crystal, case, functional, remark, result
InGaZnO4 in the amorphous phase, nearest metal to an H on metal at interstitial H (charge -1), r²SCAN ΔSCF, not checked against measurements; a learned potential made the glass; some sites aren't minima in HSE06; some sites include a lasting rearrangement of the glass; most sites probably have a lower form, "Ga 2p binding energy shift scatter (1σ, 18 sites where the selected atom is Ga) 0.24 eV"
amorphous Ga-Zn-O with Ga:Zn = 1:1, metal atom (of those within 4 Å) whose 1s level changes most at interstitial H (charge +1), HSE06 ΔSCF on r²SCAN geometries, not checked against measurements; a learned potential made the glass; some sites include a lasting rearrangement of the glass, "Ga 2p binding energy shift scatter (1σ, 18 sites where the selected atom is Ga) 0.31 eV; Zn 2p binding energy shift scatter (1σ, 14 sites where the selected atom is Zn) 0.40 eV"